Calculated properties

r2SCAN+rVV10 predicts that a Si atom (in C4H12NSi; bonded to 2 H and N, and to O of the surface) of the adsorbed product of the step O-H* + SiH2(NEt2)2 → O-SiH2(NEt2)* + HNEt2 on OH-terminated m-HfO$_2$($\bar{1}$11) (terminal OH: 2.3 nm⁻², bridging OH: 2.3 nm⁻²) (adsorbed at a surface density of 0.76 × 10¹⁴ per cm²) (remark: the product may have lower forms) has a smallest bonded Si–H distance of 1.49 Å, a maximum Si–H bond length of 1.50 Å, a bond length d(Si-N) of 1.80 Å, an adsorbate–substrate bond distance d(Si–O) of 1.62 Å and a z − z(top heavy atom of the adsorbate-free surface) of 0.9 Å.
RPBE gives Mg at the coincidence interface of Cu(111) with Al-terminated wurtzite AlN(0001) (one solute atom per 0.72 nm², matched at 13:9 surface cells, rotated by 13.9°, AlN strained by -2.2% and -2.2%) (remark: not checked against measurements; an idealized interface, with no sites tried inside the AlN) an impurity segregation energy from substitutional solution in bulk copper, energetically most favourable site (negative if bound) of -0.13 eV.
r2SCAN+rVV10 predicts that a C atom (in C3H8O2V; bonded to H, O and 2 C) of the adsorbed product of the step O-VO(OiPr)2* → O-VHO(OiPr)* + Me2C=O (earlier: VO(OiPr)3 binds at O-H and loses OiPr as iPrOH) on hydroxylated α-cristobalite SiO$_2$(101) (single silanols, 4.9 OH/nm²) (adsorbed at a surface density of 0.61 × 10¹⁴ per cm²) (remark: the product may have lower forms) has a bond length d(C-H) of 1.09 Å, a bond length d(C-O) of 1.45 Å, an interatomic distance between bonded C atoms of 1.51 Å and a z − z(top heavy atom of the adsorbate-free surface) of 2.2 Å.
DFT-HSE06 gives Pt in an interstitial position in cubic dysprosium sesquioxide (remark: a further charge may be stable; a lower state may be missing; this method missed its lab check) an upper limit of the stable charge-state range of 4 e and a lowest value of q among the stable charge states of -2 e.
DFT-r2SCAN gives Si-site Cu at the commensurate WSi$_2$(110)/TaN(0001) heterointerface, with tetragonal WSi$_2$ and Ta-terminated TaN of WC type (areal solute density 1/0.71 nm⁻², commensurate 4:9 surface cells, θ = 0.2°, ε(TaN) = 3.1%, 2.3%) (remark: not checked against measurements; an idealized interface, with no sites tried inside the TaN; the host has moments that may be an artifact; the conductor would break within itself first) an E$_{seg}$^FS, substitutional solute from bulk WSi$_2$ to the WSi$_2$ fracture surface (negative = bound) of -0.44 eV.
PBEsol on r2SCAN geometries gives substitutional antimony on an tungsten site in a-W$_{50}$Si$_{20}$N$_{30}$ (site average) (remark: not checked against measurements; a learned potential made the glass; some hops differ from the host atom's; only 1 site gave a value; sites were chosen for an easy hop of the host's atom) a binding energy to a neighboring W vacancy (positive = attractive) of 0.57 eV and a vacancy-hop activation energy relative to W self-diffusion (migration barrier difference minus binding energy) of -1.65 eV.
DFT-r2SCAN predicts that an O atom (of a hydroxyl; neighbours Ga at 1.91 Å (which has 5 O), Zn at 2.15 Å (4 O); H at 0.977 Å; 0.98 Å from the defect) at interstitial H (charge -1; as a hydroxyl; nearest metals Ga at 2.4 Å, In at 2.5 Å, Ga at 2.7 Å, Zn at 2.7 Å and In at 2.7 Å) in amorphous In-Ga-Zn oxide (In:Ga:Zn = 2:1:1) (remark: not checked against measurements; a learned potential made the glass; metals trap two of the electrons, and in HSE06 such forms are almost never as stable as charge +1; includes a lasting rearrangement of the glass; without the cell's charged background, about 0.2 eV higher per unit of positive charge; with the core hole its sign may differ) has an initial-state O 1s core-level shift (CLS) from the mean O binding energy in the defect-free film of -0.07 eV and an initial-state oxygen 1s core-electron binding energy minus that of the same atom without the defect of -0.21 eV.
r2SCAN ΔSCF predicts that the vacancy–Hf complex ($\mathrm{V_{O}}$–$\mathrm{Hf_{Al}}$) in rhombohedral perovskite lanthanum aluminium oxide (charge +1, atom: Al with 5 O at 1.90 to 1.91 Å, 1.9 Å from the defect) (remark: such values missed their lab check, which had only other elements) has an Al 2p core-level binding energy shift from the defect-free crystal of -0.28 eV, an initial-state contribution to the Al 2p core-level shift relative to the perfect crystal of 0.17 eV and a screening contribution to the Al 2p binding-energy shift with respect to the pristine crystal of -0.45 eV.
DFT-HSE06 predicts that the N–S complex ($\mathrm{N_{i}}$–$\mathrm{S_{C}}$) in 4H-carborundum (space group P6$_3$mc, No. 186) (hexagonal C site, spin moment 1 μB in charge state 0 and 0 μB in charge state -1, metastable in charge state -1) (remark: one charge is never the lowest (negative U); one charge would lose its carrier to a band; such values missed their lab check) has a reorganization energy in charge state 0, from the optimized geometry of charge state -1 of 0.36 eV, a S (q = 0, from the q = -1 geometry) of 8.8, an effective phonon energy at charge 0, 0/-1 configuration coordinate of 34 meV, a reorganization energy in charge state -1, from the optimized geometry of charge state 0 of 0.20 eV, a S (q = -1, from the q = 0 geometry) of 3.5 and an effective phonon energy at charge -1, 0/-1 configuration coordinate of 39 meV.
optB88-vdW//rev-vdW-DF2 predicts that the reaction cyclo[C(CH2CH3)(O)CHCCCH]* → CH3CH2C(O)CHCCCH* on Ir(100) (remark: not checked against measurements) has an energy change of the surface reaction, each species adsorbed on its own of -0.39 eV.
r2SCAN ΔSCF predicts that the Te–N complex ($\mathrm{Te_{P}}$–$\mathrm{N_{P}}$) in 3C-gallium monophosphide (charge +1, atom: Ga with 1 N at 2.01 Å, 2 P at 2.38 Å and 1 Te at 2.67 Å, 2.0 Å from the defect) (remark: such values missed their lab check, which had only other elements; one k-point can split like atoms by about 0.3 eV) has a Ga 2p core-level binding energy shift from the defect-free crystal of 0.76 eV, an initial-state contribution to the Ga 2p core-level shift relative to the perfect crystal of 0.65 eV and a screening contribution to the Ga 2p binding-energy shift with respect to the pristine crystal of 0.11 eV.
rev-vdW-DF2//r2SCAN+rVV10 gives the etch reaction PdCl2(s) + 2 N2H4(g) → PdCl2(N2H4)2(g) of bulk PdCl2 (space group Pnnm) (remark: only r2SCAN+rVV10 has a lab check's verdict) an overall reaction energy per atom removed of -1.24 eV.
LC-ωPBE-D3(BJ)/SMD//B3LYP-D4 with no outer waters gives the aqueous equilibrium [TeO(OH)2(H2O)] + C2H2O4 ⇌ [Te(C2HO4)(OH)3] + H2O (ligand, in any protonation state: oxalate) (remark: not checked against measurements, and ωB97M-V/SMD's mean absolute error on binding constants is 9.3 log units) a log10 equilibrium constant (25 °C) of 5.5.
transition-state theory on r2SCAN+rVV10 predicts that the reaction Si-C + HBr → Si-Br + H-C of one molecule with one Si-C bond in amorphous Si-O-C network in which 9% of the atoms are C and none are H (model stoichiometry Si$_{42}$C$_{10}$O$_{64}$) (one typical bond, r(Si–C) = 1.85 Å, CN(attacked Si) = 3 O + 1 C, CN(leaving C) = 4 Si, θ at C = 106°, 114°, 122° relative to the bond) (remark: not checked against measurements; the glass is a bond-switching model; the highest of 3 saddles; rough, as the saddle's unstable mode wasn't resolved; a higher saddle may lie on the way; the search may have missed a lower form; no tunnelling or back reaction) has a log10 of the frequency factor in s⁻¹ at 25 °C, zero-point term included of 10.1, a log10 of the rate constant in s⁻¹ from the pre-reaction complex at 400 °C of -11.7, a log10 per-bond rate (s⁻¹, equilibrated with 1 bar of gas, 400 °C) of -14.9, a log10 of the frequency factor in s⁻¹ at 400 °C, zero-point term included of 10.6, a log10 of the rate constant in s⁻¹ from the pre-reaction complex at 900 °C of -2.1 and a log10 per-bond rate (s⁻¹, equilibrated with 1 bar of gas, 900 °C) of -6.4.
ωB97X-D3(BJ) gives CuI + N$_2$O → CuOI + N$_2$ (O transfer, gas phase) a change in entropy from reactants to products at 298 K and 1 bar of 14.8 J/(mol K) and a ΔZPE_rxn of -10.0 kJ/mol.
DFT-r2SCAN gives an interstitial Sn solute atom in hydrogenated amorphous silicon carbonitride SiCN:H (21% H) (E$_F$ = (E$_{VBM}$ + E$_{CBM}$)/2) (remark: not checked against measurements; the glass is a bond-switching model; no lower charge was tried; the guest binds to a flaw of the glass in some cells) a most stable charge state of 0.00 e.